When Cd impurity in rhodium aluminide [Pm-3m, #221] (Δμi ≤ 0 and vacancy E_f ≥ 0 as the only bounds on the rich limits, no limits from other compounds) is calculated with RPBE on r2SCAN geometries (remark: the same calculation in r2SCAN missed its lab check; may not be converged with the cell's size; this route is in doubt), the activation energy for Rh-vacancy-mediated diffusion at equilibrium under Rh-rich conditions, referenced to the most stable site is 7.86 eV and the equilibrium Ea for Rh-vacancy-assisted diffusion from the ground-state site, Al-rich is 3.10 eV. When an O atom (bonded to 1 In, 1 Ga and 1 Zn; 3.05 Å from the defect) at an O vacancy (charge +2; the missing O was bonded to 1 In and 2 Ga; nearest metals Ga at 2.0 Å, In at 2.4 Å, Ga at 3.0 Å, Ga at 3.1 Å and Ga at 3.2 Å) in amorphous In-Ga-Zn-O (In:Ga:Zn = 1:2:1) is calculated with HSE06 on r2SCAN geometries (remark: such values missed their lab check; a learned potential made the glass), the ¹⁷O QCC (C_Q) is 5.57 MHz. When the splitting of surface-bound WOCl4 into adsorbed WCl4 and one oxygen adatom on the silicon-terminated (112) face of tetragonal WSi2 precovered with 6.4 chlorine atoms per square nanometer (supercell area of 1.24 nm²) is calculated with harmonic transition-state theory on rev-vdW-DF2 (remark: this method missed its lab check on clean surfaces' barriers; the layer has a lower arrangement that the search missed; the saddle has no imaginary mode on a rigid slab; the surface itself rearranges; the layer rearranges into a higher form than its reference, and a lower one may exist; may include a further rebuilding of the surface; DFT didn't follow the whole path; the saddle is mainly another motion than the bond's breaking; may be too fast, as any rise to the separated fragments isn't counted), the log10 of the reactive sticking coefficient at 300 °C, neglecting site blocking by the layer is -14.2. When an extra Nb atom in amorphous Ti37Al27C36 (relaxed from the largest voids, mean over sites) is calculated with r2SCAN (remark: not checked against measurements; a learned potential made the glass; an estimate, as the glass settled further at some sites), the solution energy with respect to elemental bulk Nb is 0.12 eV. When an isolated Ag adatom at the B-type step (triangular microfacet) on Al(111) is calculated with PBEsol (remark: the same calculation in r2SCAN+rVV10 missed its lab check on metal adatoms), the adatom binding energy at the foot of the step, relative to the free atom (negative if bound) is -3.180 eV. We ran rev-vdW-DF2 on the band of the antisymmetric Si-C stretch of CH3 bonded to Si (mixed with the rock of CH3 bonded to Si; motion of the slab's own bonds; one mode per cell) on amorphous SiO2 with 4.1 Si-CH3 per nm² (1.5 nm² cell) (remark: not checked against measurements; one small patch, and a learned potential made the glass) and found that its per-cell infrared absorption intensity for light polarized normal to the surface is 10 km/mol. We ran harmonic transition-state theory on optB88-vdW//rev-vdW-DF2 on the surface reaction CCHC(ads) → CHC(ads) + C(ads) on carbon-covered Rh(111) (4.0 C atoms/nm²) (supercell area of 1.01 nm²) (remark: the same calculation in rev-vdW-DF2 missed its lab check on clean surfaces' barriers; the layer rearranges into a higher form than its reference, and a lower one may exist) and found that its log10 of the rate constant of the forward reaction in s⁻¹ at 200 °C is -1.0, its log10 of the rate constant of the forward reaction in s⁻¹ at 300 °C is 1.6, its log10 of the rate constant of the forward reaction in s⁻¹ at 400 °C is 3.4 and its log10 of the backward rate constant in site⁻¹ s⁻¹ at 300 °C and unit coverages is 5.6. When the transition state for the gas-phase protolysis reaction SiF4 + CH3SH → SiF3SCH3 + HF (singlet pathway) is calculated with ωB97X-D3(BJ), the magnitude of ν_imag is 910 cm^-1 and the Hirshfeld charge of the first reactant fragment is -0.29 e. We ran TASK on r2SCAN geometries on the P63mc phase of ZnO incorporating 2.6×10²¹ Ti atoms per cm³ in place of 6.25% of its Zn atoms (neutral dopants in periodic images, cell of undoped host at r2SCAN, Cs, no SOC) (remark: not checked against measurements; another form is close in energy, and other methods may prefer it) and found that its mean energy of the lowest Ti d majority-channel level in the conduction band above the VB edge is 2.98 eV, its E_min(Ti d, majority spin, CB) − E_VBM is 2.91 eV, its top of the lowest majority-spin Ti d level in the conduction band above the valence band edge is 3.08 eV, its occupancy of the lowest majority-spin Ti d level in the conduction band is 100 % and its localization on Ti of the lowest majority-spin Ti d level in the CB is 84 %. We ran r2SCAN on an In atom (bonded to 5 O; 3.50 Å from the defect) at an O vacancy with one H 2.5 Å away (charge -1; as H on metal; the missing O was bonded to 2 In and 1 Ga; the metals nearest to the vacant site are In at 1.4 Å, Ga at 1.6 Å, In at 2.2 Å, In at 3.2 Å and In at 3.5 Å) in amorphous In-Ga-Zn oxide (In:Ga:Zn = 10:1:1) (remark: not checked against measurements; a learned potential made the glass; metals trap two of the electrons, and in HSE06 such forms are almost never as stable as charge +1; without the cell's charged background, about 0.2 eV higher per unit of positive charge; with the core hole its sign may differ) and found that its initial-state In 1s core-level binding energy shift relative to the In average in the defect-free film is 0.09 eV and its change in the atom's initial-state In 1s binding energy on introducing the defect is 0.03 eV. We ran HSE06 on r2SCAN geometries on a Zn atom (bonded to 4 O; 3.30 Å from the defect) at interstitial H (charge +1; as a hydroxyl; nearest metals Zn at 2.6 Å, In at 2.7 Å, In at 3.0 Å, In at 3.0 Å and In at 3.0 Å) in amorphous In-Ga-Zn-O (In:Ga:Zn = 2:1:1) (remark: such values missed their lab check; a learned potential made the glass; includes a lasting rearrangement of the glass) and found that its ⁶⁷Zn quadrupolar coupling constant C_Q is 16.9 MHz. When the etch step Cl2(g) → Cl (on the site's neighbour Si) + Cl (on the site's own Si), with the surface's Si-Si parted (the first reaction of Cl2 near the Si-Si back bond of (*O)(*Si)(*SiCl)SiCl; O inserted in one of its back bonds) on (2×1)-reconstructed Si(100) surface with each dimer atom capped by a single Cl (cell area 1.18 nm²) is calculated with HSE06-D3(BJ)//r2SCAN+rVV10 (remark: r2SCAN+rVV10 missed its lab check on barriers; another bond may react more easily), the activation energy Ea with respect to the adsorbed reactant state is 0.77 eV, the energy of the transition state with respect to the infinitely separated reactants is 0.56 eV, the back-reaction barrier is 2.84 eV and the overall activation barrier ΔE‡ (largest uphill difference between any state and a subsequent one) is 0.77 eV. We ran DD-r2SCAN on Al on Zr's site next to Ga on Zr's site in monoclinic ZrO2 [P21/c] (in its lowest form at each charge) (remark: not checked against measurements) and found that its minimum principal component of the elastic dipole tensor for q = 0 (positive = expansive) is -14.2 eV, its middle principal value of the elastic dipole tensor Pij at q = 0 (positive = expands the crystal) is -12.1 eV and its largest eigenvalue of the defect force-dipole tensor at charge 0 (positive when the defect expands the lattice) is 1.5 eV. When a Li dopant on an Al site paired with a S dopant on a N site in 2H-aluminum nitride (charge-state-specific ground-state geometry) is calculated with HSE06 (remark: not checked against measurements), the relaxation volume ΔV_rel of the 0 charge state is 12.9 Å^3, the slope of the defect formation energy versus biaxial strain in the (001) plane (tensile positive) for charge state 0 is -301 meV/%, the dE_f/dε for uniaxial stress ∥ [100] (ε > 0 in tension, q = 0, min. over orientations) is -114 meV/% and the strain sensitivity of the defect formation energy under [100] uniaxial tensile stress, signed maximum over orientations (q = 0) is -103 meV/%. We ran PBEsol (partly with r2SCAN force constants) + T-matrix on a Zr dopant on a Ga site in β-gallia [C2/m, #12] (octahedral Ga site, +1 charge state) (remark: not checked against measurements; the defect's scattering is probably a little low; a charged defect's resonance can depend on the cell's size) and found that its lowest frequency of resonant phonon scattering, identified from phase shifts, sharp or broad is 2.8 THz. We ran r2SCAN+rVV10 on the reaction C2H5* + H* → C2H6(g) (recombinative desorption) at two bonded surface atoms (Ga-C2H5 and As-H) on otherwise clean GaAs(111)A 2×2 surface (1.66 nm² supercell) and found that its zero-point vibrational energy correction to the barrier height is -0.07 eV and its difference in zero-point energy between the separated products and the reactant state (products minus reactant) is 0.07 eV.